First-principles data

Task: estimate the r²SCAN+rVV10 with HSE06 band edges result for I-42d CuAlS2(110) on Fd-3m Si(110), fit 2.
Answer: valence offset (film less substrate) -1.24 eV and conduction offset (film less substrate) 0.783 eV

Task: estimate the DFT (r2SCAN) result for MoCoB (Pnma).
Answer: shear modulus 195 GPa and Young's modulus 489 GPa

Task: estimate the r²SCAN+rVV10 with HSE06 band edges result for Fm-3m Pt(110) on P21/c SrNb2O6(010), fit 2 (remark: this method failed a lab check: a barrier's change between two metals on one substrate).
Answer: electron barrier 1.31 eV and hole barrier 3.20 eV

Q: What does r²SCAN+rVV10 with HSE06 band edges give for R-3m KNdTe2(0001) on R-3c Al2O3(0001) (remark: 4f levels left out)?
A: The valence offset (film less substrate) is 3.03 eV and the conduction offset (film less substrate) is -3.58 eV.

Task: estimate the r²SCAN+rVV10 with HSE06 band edges result for the BiS$_2$(10$\bar{1}$)/Sr$_2$PdO$_3$(101) interface.
Answer: valence offset (film less substrate) -0.208 eV and conduction offset (film less substrate) -0.812 eV

Q: What does r²SCAN+rVV10 give for AlAs(110) deposited on AlGaN$_2$(100) [wurtzite (11-20)]?
A: The work of separation is 1.41 J/m², the shortest distance across is 1.84 Å and the interface dipole is 0.114 eV.

Task: estimate the r²SCAN+rVV10 result for Li(110) deposited on Tl(0001).
Answer: work of separation 1.15 J/m², shortest distance across 2.73 Å and contact potential -0.456 eV

Task: estimate the r²SCAN+rVV10 with HSE06 band edges result for Pm-3m K3OI(100) on Pm-3m SrTiO3(100).
Answer: valence offset (film less substrate) 0.335 eV and conduction offset (film less substrate) -0.645 eV